Q: What does r2SCAN-L give for monoclinic Zn2NiCuGe (P2/m)?
A: The density of states within about 0.4 eV of the Fermi level is 0.284 states/eV per atom.

Task: estimate the DFT (LDA) result for I at the Br position (site 1 of 2) in rhombohedral AgNa2SbBr6 (R3) (1 in every 24 substituted) (remark: doubtful: it includes the strain energy of another functional's geometry).
Answer: substitution energy 0.43 eV

Task: estimate the PET-MAD-S 1.6 (machine-learned potential) result for a trigonal TiZrN2(10-10) slab (P-3m1) (film 6.3 angstroms in thickness).
Answer: surface energy 2.78 J/m²

Q: What does r2SCAN+SOC give for Nb substituting for Mo in MoPt2Cu (P4/mmm) (1 in 8)?
A: The density of states within about 0.4 eV of the Fermi level is 0.559 states/eV per atom.